DFT results

Compound  Symmetry  Case  Functional  Remark  Result
dissociation of adsorbed C2H4 into adsorbed CH2CH and H on Rh(100)  -  -  r2SCAN+rVV10//rev-vdW-DF2  the same calculation in rev-vdW-DF2 missed its lab check  activation energy (E_a) relative to the adsorbed reactant state 0.30 eV; TS energy vs. gas-phase reactant -1.37 eV
diffusive transport of indium in the bulk of copper  -  -  r2SCAN meta-GGA  this method missed its lab check  migration energy of the In–vacancy pair on Cu sites 0.83 eV
CH3CH2CH3 adsorbed on Pt(111)  -  -  rev-vdW-DF2  -  ΔE_ZPE,ads -0.03 eV; net adsorbate charge (Bader partitioning of the electron density) 0.04 e; Δφ on adsorption at 1.29 nm² per adsorbate -0.36 eV; harmonic ν_max of the adsorbate 3000 1/cm
chlorine-terminated silicon (111) with one chlorine atom on each outermost silicon atom  -  surface Si atom (bonded to 3 Si, and to F of the adsorbate; 5.4 Å below the adsorbate-free surface's top heavy atom) beside reacted F2 (split into 2 × F (on Si)), at a coverage of 0.87/nm²  r2SCAN on r2SCAN+rVV10 geometries  other products may be lower  initial-state Bader charge of Si (no core hole) 0.60 e; Bader charge of Si with the core hole (hole charge included) -0.41 e
HZO  Cmmm, #65  Li(Zr) defect  DD-RSH-CAM  -  distance between Li and its nearest neighbor O in the +3 charge state 1.81 Å; off-center distance of the Li dopant, charge state +3 1.34 Å; distance between Li and its nearest neighbor O in the +2 charge state 1.81 Å; off-center distance of the Li dopant, charge state +2 1.33 Å; distance between Li and its nearest neighbor O in the +1 charge state 1.85 Å; off-center distance of the Li dopant, charge state +1 0.98 Å
tetragonal Ti2CN  I4_1/amd, #141  vacancy-mediated migration of lanthanum, alloy with ordered site occupancy, diffusing atom at a Ti lattice site, forming a pair with a missing Ti atom  r2SCAN meta-GGA  this method missed its lab check; diffusion in real samples may be far faster  activation energy of diffusion with equilibrium vacancies, referenced to bulk Ti 9.39 eV
alpha-Al2O3  R-3c  Si on Al's site next to Zr on Al's site, charge -1, spin 1/2, about C1 symmetry, nucleus: Al with 6 O at 1.71 to 2.15 Å, 3.38 Å from the atom with the most spin  HSE06 hybrid DFT  this charge is never the stable one; the isotropic part lacks core polarization  smallest-magnitude principal value of the ²⁷Al hyperfine tensor 15.2 MHz; principal ²⁷Al hyperfine coupling of second-largest magnitude 15.6 MHz; largest-magnitude principal value of the ²⁷Al hyperfine tensor 18.5 MHz
Si-terminated ZrSi2(021) surface with one Si atom at 5.6 Å depth replaced by Rh  -  setting with b > a > c  r2SCAN+rVV10 on rescaled rev-vdW-DF2 geometries  the same calculation in rev-vdW-DF2 missed its lab check on pure metals  substitution energy E_sub (Rh on the Si site, elemental solid reference states) 1.02 eV
aqueous conversion of [Sn(C2H7NO)(OH)(H2O)]⁺ (distorted seesaw, singlet, ligand bound by 1 alcohol OH and 1 amine N, protonated at coordinated alcohol O) to [Sn(C2H6NO)(H2O)2]⁺ (seesaw, singlet, ligand bound by 1 alcohol O and 1 amine N)  -  balanced by liquid water; ligand, in any protonation state: ethanolamine  LC-ωPBE-D3(BJ)/SMD//B3LYP-D4 with no outer waters  not checked against measurements  standard Gibbs free energy change at 25 °C 4.1 kJ/mol
MgZnO2  Pmc21  interstitial Ni, an ordered alloy, in the growth that favours it most, with chemical potentials relative to the elements of 0 eV for Ni  r2SCAN with HSE06 band edges  a lower state may be missing; an unsure finite-size correction; not checked against measurements  formation energy in the +4 charge state with the Fermi level at the valence band maximum -1.16 eV; formation energy in the +3 charge state with the Fermi level at the valence band maximum -1.66 eV; formation energy in the +2 charge state with the Fermi level at the valence band maximum -1.98 eV; midgap formation energy 1.88 eV
ZrO2 in the monoclinic P21/c phase with cation-site fractions of 6.25% La and 6.25% Sc and a compensating O-site vacancy fraction of 3.12%  -  unstressed, disorder represented by a single Zr28La2Sc2O62 quasirandom cell  HSE06 hybrid DFT  -  mean strain-clamped static permittivity, electronic plus ionic 19.7; minimum principal static dielectric constant (clamped, constant strain) 17.1; intermediate principal value of the clamped static dielectric tensor 20.3; greatest principal value of the static relative permittivity tensor at zero strain change 21.7
amorphous In-Ga-Zn-O (In:Ga:Zn = 5:1:3)  -  In atom (bonded to 6 O; 3.81 Å from the defect) at an O vacancy holding one H (charge -1; as H on metal; the missing O was bonded to 2 In, 1 Ga and 1 Zn; nearest metals Ga at 1.8 Å, In at 2.1 Å, In at 2.2 Å, Zn at 2.2 Å and In at 3.5 Å)  r2SCAN meta-GGA  not checked against measurements; a learned potential made the glass; it may ionize in a larger cell; metals trap two of the electrons, and in HSE06 such forms are almost never as stable as charge +1; without the cell's charged background, about 0.2 eV higher per unit of positive charge; with the core hole its sign may differ  initial-state In 1s core-level shift (CLS) from the mean In binding energy in the defect-free film -0.14 eV; In 1s BE shift (initial state only, same atom, defective minus pristine) -0.11 eV
ferroelectric lithium tantalate  -  Co(Li) defect  r2SCAN meta-GGA  -  number of singly occupied orbitals in the +5 charge state 3; number of singly occupied orbitals in the +4 charge state 2; number of singly occupied orbitals in the +3 charge state 1; number of singly occupied orbitals in the +2 charge state 0.0; number of singly occupied orbitals in the +1 charge state 3; number of singly occupied orbitals in the 0 charge state 2
amorphous Ga-Zn mixed oxide with a molar Ga-to-Zn ratio of 5:1  -  Ga atom (bonded to 5 O at 1.89 to 2.10 Å), quenched, defect-free, sample ID 7  r2SCAN meta-GGA  such values missed their lab check; a learned potential made the glass  ⁷¹Ga C_Q -20.4 MHz; quadrupolar asymmetry parameter η_Q 0.35
amorphous In-Ga-Zn-O (In:Ga:Zn = 5:1:6)  -  Zn atom (neighbours O at 1.94, 1.99 and 2.14 Å; H at 1.58 Å; nearest metal Zn at 2.77 Å; 1.58 Å from the defect) at an O vacancy with one H 3.7 Å away (charge -1; as H on metal; the missing O was bonded to 2 In and 2 Zn; the metals nearest to the vacant site are Zn at 1.8 Å, In at 2.0 Å, Zn at 2.3 Å, In at 2.7 Å and In at 3.4 Å)  r2SCAN ΔSCF  not checked against measurements; a learned potential made the glass; it may ionize in a larger cell; metals trap two of the electrons, and in HSE06 such forms are almost never as stable as charge +1; without the cell's charged background, about 0.2 eV higher per unit of positive charge  E_B(Zn 2p) − ⟨E_B(Zn 2p, defect-free film)⟩ 0.08 eV
zircon-type hafnium silicate  -  N(O) defect, total spin moment of 0 μB in the +1 charge state and 1 μB in the 0 charge state  HISS  one charge is never the lowest (negative U); the same atoms are lower as another defect; the spin is unsure  generalised configuration coordinate offset ΔQ between the +1 and 0 charge states 6.01 amu^½ Å; max. atomic displacement, +1/0 0.90 Å
rutile TiO2 with 1 Ti replaced by In and 1 by P in a supercell of 16 formula units  -  lowest-energy configuration found, relaxed to zero stress, space group Cm, parent rutile axes with a ≤ b  r2SCAN+rVV10  not checked against measurements; undoped rutile TiO2 comes out much too soft; includes local shifts around the defects  average polar shift of Ti in the a direction 0.025 Å; mean Ti polar displacement along the b axis 0.025 Å; average polar displacement of Ti along c 0.012 Å
NbSi2  P6222  Ni on Nb's site, rich limits set by the pure elements or spontaneous vacancies, ignoring other compounds  optB86b-vdW on r2SCAN geometries  not checked against measurements  dissolution energy of Ni from bulk Ni (Nb-rich) 2.32 eV; dissolution energy of Ni from bulk Ni (Si-rich) 0.72 eV
wurtzite gallium nitride  -  Va(Ga)–Sc(Ga) center, charge state -1, S = 1, approximately Cs symmetry  DD-PBE0 on HSE06 geometries  -  total net spin on gallium atoms -0.02 electrons; total net spin on nitrogen atoms 2.02 electrons; total net spin on scandium atoms 0.00 electrons
clean rutile TiO2(110)  -  reaction H2S → SH* + H* (dissociative adsorption), lateral cell area of 1.15 nm²  transition-state theory on r2SCAN+rVV10  this method missed its lab check on barriers; sensitive to the slab's thickness  log10 of the surface reaction rate constant in s⁻¹, starting from the adsorbed state, at 100 °C 11.4; log10 of the surface reaction rate constant in s⁻¹, starting from the adsorbed state, at 200 °C 11.6; log10 of the surface reaction rate constant in s⁻¹, starting from the adsorbed state, at 300 °C 11.6; log10 of the surface reaction rate constant in s⁻¹, starting from the adsorbed state, at 400 °C 11.7
the reaction SiHCl3* → SiCl3* + H* on Si-terminated tetragonal MoSi2(112) precovered with 16.9 Si per nm²  -  1.24 nm² cell  harmonic transition-state theory on RPBE//rev-vdW-DF2  the layer has a lower arrangement that the search missed; the surface itself rearranges; counts from the reactant's rearranged layer; may be too fast, as any rise to the separated fragments isn't counted  common logarithm of the reaction probability per molecule striking the surface from the gas at 300 °C -10.8
amorphous In-Ga oxide (In:Ga = 3:1)  -  defect-free  HSE06 ΔSCF on r2SCAN geometries  such values missed their lab check; a learned potential made the glass  shift of the mean binding-energy separation E_B(O 1s) − E_B(Ga 2p) from its crystalline β-Ga2O3 value, mean of 8 quenched samples -0.41 eV; ΔΔE_B(O 1s − Ga 2p), site mean, relative to crystalline β-Ga2O3, minimum of 8 quenched samples -0.50 eV; Δ⟨BE(O 1s) − BE(Ga 2p)⟩ vs crystalline β-Ga2O3, max over 8 quenched samples -0.33 eV; between-sample variability (1 s.d.) of the shift in the mean O 1s binding energy referenced to Ga 2p, for 8 quenched samples 0.06 eV; sample-minus-crystalline In2O3 shift in the mean O 1s − In 3d binding-energy difference, averaged over 8 quenched samples -0.04 eV; change in the mean O 1s − In 3d binding-energy difference relative to crystalline In2O3, lowest of 8 quenched samples -0.09 eV
hydrogenated amorphous silicon carbonitride (a-SiCN:H, 21 at.% H, Si46N32C26H28 cell)  -  reaction Si-C + H2 → Si-H + H-C of one molecule with one Si-C bond, one representative site, d(Si–C) = 1.9 Å, attacked Si bound to 3 N + 1 C, leaving C to 1 H + 3 Si, ∠Si–C–X = 87°, 123°, 136°  transition-state theory on r2SCAN+rVV10  not checked against measurements; the glass is a bond-switching model; other bonds change too; this glass's gap and easiest reactions may be those of defects; may be several orders of magnitude too high; no tunnelling or back reaction  log10(k/s⁻¹) at 25 °C, with the molecule already next to the bond -35.7; log10 of the number of reactions per bond per second at 25 °C when equilibrated with the gas at 1 bar -44.5
reactant complex of the gas-phase protolysis Ir(Me-amd)(CO)2 + HCOOH → Ir(HCOO)(CO)2 + HMe-amd  -  singlet; HMe-amd: N,N'-dimethylacetamidine, Me-amd: N,N'-dimethylacetamidinate  ωB97X-D3(BJ)  -  H-N bond distance (bond that forms during the reaction) 3.20 Å; H–N Mayer BO (bond made in the reaction) 0.00
O-vacancy defect close to the Al2O3-on-In0.5Ga0.5As(001) interface (In0.5Ga0.5As termination: As)  -  3.6 Å into the amorphous Al2O3 from interface 2, the lower As-terminated (001) face of In0.5Ga0.5As against Al2O3, at a site bonded to 3 Al  r2SCAN meta-GGA  one site in one model; one charge is only metastable; the glass itself may hold the carrier; includes a wider rearrangement of the stack; not converged with the cell's size; a lower structure may be missing; the same calculation in HSE06 missed its lab check  ε(+2/0) − E_VBM, In0.5Ga0.5As 0.74 eV
substrate-free ZrO2 film with a thickness of 8 cation layers, cut parallel to the (101) plane of the polar Pca21 crystal  -  c as the polar axis, biaxial strain of -1.5%, no adsorbates  one-shot HSE06 on r2SCAN+rVV10 orbitals and geometries  not checked against measurements  energy of the equally strained parent crystal relative to the unstrained bulk monoclinic (P21/c) phase 78.3 meV per cation
amorphous In-Ga-Zn oxide (In:Ga:Zn = 3:2:1)  -  O atom (bonded to 2 In and 1 Ga at 1.89 to 2.15 Å), defect-free, quenched sample 6  HSE06 on r2SCAN geometries  such values missed their lab check; a learned potential made the glass  NQCC C_Q for ¹⁷O 5.72 MHz
AlN in the flat-layer P6_3/mmc-type hexagonal structure (planarity imposed), with Zn on 16.7% and Ti on 16.7% of cation sites  -  epitaxially strained to the (0001) plane of the wurtzite phase at +1% biaxial strain, single Al32Zn8Ti8N48 SQS  r2SCAN+rVV10  -  cell volume per cation 19.70 Å^3; lattice parameter ratio c/a 1.394; σ_in-plane, mean (+ tensile, − compressive) -22.3 GPa
wurtzite ZnO  P63mc  interstitial N, charge +1, 2 unpaired electrons, no free-carrier scattering, 1e20 defects/cm³, averaged over directions  HSE06 (partly with r2SCAN force constants) + T-matrix and Boltzmann transport  the same calculation in r2SCAN missed its lab check on dopants that give free carriers; the defect's scattering is probably a little low; leaves out scattering by the defect's spin or reorientation; from a small supercell, whose images affect the defect strongly  lattice thermal conductivity reduction at 300 K 25 %; 1/κ_defective − 1/κ_pristine at 300 K 6.2 m K/kW
rhombohedral indium gallium zinc oxide  R3m, #160  Na(Zn) defect, modeled as ordered, q = -1 defects at 1E20/cm³, 300 K, single-mode relaxation-time approximation, no phonon scattering by electrons or holes  r2SCAN + T-matrix and Boltzmann transport  this method missed its lab check on dopants that give free carriers; the defect's scattering is probably a little low; the change in the bonds probably reaches beyond the atoms calculated; the real, disordered material conducts heat much less well  phonon mean free path at 50% cumulative thermal conductivity 180 nm
gas-phase reaction Al(C2H5)Cl2 + HCl → AlCl3 + C2H6  -  -  transition-state theory with Eckart tunneling on PW6B95-D3(BJ)//ωB97X-D3(BJ)  the same calculation in ωB97M-V missed its lab check on rates  log₁₀ of the second-order rate constant (cm³ molecule⁻¹ s⁻¹) in the infinite-pressure limit at 100 °C -14.8; log₁₀ of the second-order rate constant (cm³ molecule⁻¹ s⁻¹) in the infinite-pressure limit at 200 °C -14.5; log₁₀ of the second-order rate constant (cm³ molecule⁻¹ s⁻¹) in the infinite-pressure limit at 300 °C -14.2; log₁₀ of the second-order rate constant (cm³ molecule⁻¹ s⁻¹) in the infinite-pressure limit at 400 °C -14.1
Ru atom inserted into amorphous WO3  -  charge state +4, E_F at midgap, averaged over the lowest-energy site of each cell  DD-PBE0 on r2SCAN geometries  not checked against measurements; a learned potential made the glass; the glass settled further in some cells  E_sol vs. isolated Ru atom -8.07 eV